DFT results

reaction Ni(tmeda)Cl* → Ni(tmeda)* + Cl* on Al/Ni-terminated NiAl(110), tmeda: tetramethylethylenediamine
functional: RPBE//rev-vdW-DF2
remark: this method puts whole depositions too far uphill
reaction energy (each species adsorbed separately): 0.00 eV

reaction Ti(CH3CH(CH3)O)2(NH3)* → Ti(CH3CH(CH3)O)2(NH2)* + H* on N/Ti-terminated TiN(100)
functional: RPBE//rev-vdW-DF2
remark: this method puts whole depositions too far uphill
reaction energy (each species adsorbed separately): -0.22 eV

reaction Ru(EtCp)2* + O* → Ru(cyclo[C(CHCH3)CHCHCHCH])(EtCp)* + OH* on Ru(0001)
functional: r²SCAN+rVV10//rev-vdW-DF2
remark: this method puts whole depositions too far uphill
reaction energy (each species adsorbed separately): -1.41 eV

elementary step CH3N(C)CHCH2N(CH2)CH2* → CH3N(C)CHCH2* + CH2NCH2* on CoAl(110) with mixed Al/Co termination
functional: r²SCAN+rVV10//rev-vdW-DF2
remark: not checked against measurements; the slab's lower magnetic state isn't used
reaction energy (each species adsorbed separately): -0.51 eV

Si(100)-(2×1):F with one F on each dimer atom, etch step (*Ge)2SiF2 → the surface without it + SiF2(g) (SiF2 leaving; once the site has reacted with 1 F2; Ge in place of two of the site's Si neighbours), periodic surface cell, 1.18 nm² in area
functional: rev-vdW-DF2//r²SCAN+rVV10
remark: r2SCAN+rVV10 missed its lab check on desorption
reaction energy (to the separated products): 2.21 eV
desorption energy of the gaseous product: 0.45 eV

β-Si3N4(0001) with 6.0 OH/nm² and 6.0 NH/nm², reaction N-H* + Mo(C6H6)2 → N-Mo(C6H6)(C6H6·H)*, 1.50 nm² of surface per supercell
functional: optB88-vdW//r²SCAN+rVV10
remark: not checked against measurements; a structure isn't fully relaxed; the path runs on past a lower product; the path was followed in a higher electronic state; the slab has a lower form
reaction energy (from the separated reactants to the adsorbed products): 1.58 eV

H-transfer step from adsorbed CH2NCH to the Cu(111) surface, CH2NCH* → CH2NC* + H*
functional: RPBE//rev-vdW-DF2
remark: not checked against measurements
reaction energy (each species adsorbed separately): -0.10 eV

elementary step SiO* → O* + Si* on C54-TiSi2(111) with Si termination
functional: r²SCAN+rVV10//rev-vdW-DF2
remark: not checked against measurements; the surface itself rearranges
reaction energy (each species adsorbed separately): -0.20 eV

amorphous HfO2 with 6.7 OH per nm², reaction O-H* + HfI4 → O-HfI3* + HI, 1.19 nm² cell
functional: optB88-vdW//r²SCAN+rVV10
remark: not checked against measurements; one patch of a glass that a learned potential made
reaction energy (from the separated reactants to the adsorbed products): -2.33 eV
reaction energy (from the separated reactants to the separated products): -1.78 eV
desorption energy of the gaseous product: 0.55 eV

Ir(C2H4)* → Ir* + C2H4* on the Al/Ir-terminated (110) surface of IrAl
functional: r²SCAN+rVV10//rev-vdW-DF2
remark: this method puts whole depositions too far uphill
reaction energy (each species adsorbed separately): 0.42 eV

the reaction Al(C2H5)2Cl* → Al(C2H5)2* + Cl* on Al/Rh-terminated RhAl(110)
functional: rev-vdW-DF2
remark: this method puts whole depositions too far uphill
reaction energy (each species adsorbed separately): 0.07 eV

elementary step CH3OH* + Cl* → CH3O* + HCl* on Rh(111)
functional: r²SCAN+rVV10//rev-vdW-DF2
remark: not checked against measurements; the slab's lower magnetic state isn't used
reaction energy (each species adsorbed separately): 1.44 eV

Y2O3 glass, reaction Y-O + H2O → Y-OH + H-O of one molecule with one Y-O bond, at one 2.27 Å bond picked for a low product and as typical, with the attacked Y bonded to 7 O, and the leaving O to 4 Y at angles of 93°, 123° and 133° to the bond
functional: r²SCAN on r²SCAN+rVV10 geometries
remark: the same calculation in r2SCAN+rVV10 missed its lab check on reaction energies; a learned potential made the glass; other bonds change too; the search is unsure in glasses with a metal; the attacked bond doesn't fully break
reaction energy (from the free gas and the empty glass, negative if favourable): -1.33 eV

elementary step N2H4* + F* → NH2NH* + HF* on Ir(111)
functional: optB88-vdW//rev-vdW-DF2
remark: not checked against measurements
reaction energy (each species adsorbed separately): -0.20 eV

amorphous SiO2 with one OH group to six Si (modelled as Si36O75H6), reaction Si-OH + HF → Si-F + H2O of one molecule with one Si-OH bond, at one 1.62 Å bond picked for a low transition state, with the attacked Si bonded to 4 O, and the leaving O to 1 H and 1 Si at an angle of 118° to the bond
functional: r²SCAN+rVV10
remark: this method missed its lab check on reaction energies; the glass is a bond-switching model
reaction energy (from the free gas and the empty glass, with the by-product removed to the gas, negative if favourable): -0.30 eV

Ge(111), with one F on each top Ge atom, etch step (*Ge)2GeF2 + HF(g) → (*Ge)GeF3 + *GeH (HF breaking the Ge-Ge back bond; once the site has reacted with 1 F2), 1.25 nm² cell
functional: HSE06-D3(BJ)//r²SCAN+rVV10
remark: not checked against measurements; an adsorbed atom starts beneath the surface; other bonds change too
reaction energy (from the separated reactants to the product): 0.23 eV

H-covered 4H-SiC(0001) with bilayer steps, reaction NH3(g) + H* → NH2* + H2(g) (exchange with a surface group; the two bonds swap partners) at a surface C atom at a step's edge, 2.62 nm² cell
functional: RPBE//r²SCAN+rVV10
remark: not checked against measurements
reaction energy (from the separated reactants to the separated products): 1.74 eV

the reaction Mo(N(CH3)2)4* → Mo(CH3NCH2)(N(CH3)2)3* + H* on Mo(110)
functional: rev-vdW-DF2
remark: this method puts whole depositions too far uphill
reaction energy (each species adsorbed separately): -1.20 eV

CHCHCH* dissociation to CHCHC* + H* on Ni-terminated δ-Ni2Si(100) (cell axes ordered b < a < c)
functional: r²SCAN+rVV10//rev-vdW-DF2
remark: not checked against measurements
reaction energy (each species adsorbed separately): 0.17 eV

the reaction WI2* → WI* + I* on W(110)
functional: optB88-vdW//rev-vdW-DF2
remark: this method puts whole depositions too far uphill; a bond is so stretched that an adsorbate may be little more than its pieces; a pose with a barely broken bond is lower
reaction energy (each species adsorbed separately): 0.14 eV

amorphous Ta2O5 surface with an OH density of 4.7 nm⁻², reaction O-H* + Ru(EtCp)(NC4H4) → O-Ru(EtCp)* + pyrrole (Ru(EtCp)(NC4H4) = (ethylcyclopentadienyl)(pyrrolyl)ruthenium), 1.27 nm² of surface per supercell
functional: HSE06-D3(BJ)//r²SCAN+rVV10
remark: not checked against measurements; one patch of a glass that a learned potential made; the slab has a lower form
reaction energy (from the separated reactants to the adsorbed products): -1.10 eV
reaction energy (from the separated reactants to the separated products): -0.07 eV
reaction energy (from the separated reactants to the separated products, with the surface annealed): -0.45 eV
desorption energy of the gaseous product: 1.02 eV

AlH(CH3)2Cl + ScCl2 → Al(CH3)2Cl + ScHCl2 reaction with all species adsorbed on Al/Sc-terminated Al3Sc(111)
functional: rev-vdW-DF2
remark: this method puts whole depositions too far uphill
reaction energy (each species adsorbed separately): -0.13 eV

amorphous SiO2 functionalized with Si-CH3 at 4.1 groups per nm², etch step (*O)3Si(CH3) + HCl(g) → (*O)3SiCl + CH4(g) (HCl replacing CH3), initial d(Si-O) = 1.62, 1.64, 1.67 Å and d(Si-C) = 1.85 Å at the reacting Si, 1.85 Å bond broken, cell area 1.45 nm²
functional: RPBE//r²SCAN+rVV10
remark: not checked against measurements; may include the release of crowding strain; one patch of a glass that a learned potential made; one site of one small amorphous model
reaction energy (from the separated reactants to the separated products): -1.00 eV
reaction energy (from the separated reactants to the adsorbed products, before desorption): -0.93 eV
desorption energy of the gaseous product: -0.07 eV

reaction Ir(Me-amd)* → Ir(CH3NC(CH2)NCH3)* + H* on Si-terminated IrSi(011) (axes b < a < c), Me-amd: N,N'-dimethylacetamidinate
functional: optB88-vdW//rev-vdW-DF2
remark: this method puts whole depositions too far uphill
reaction energy (each species adsorbed separately): 0.28 eV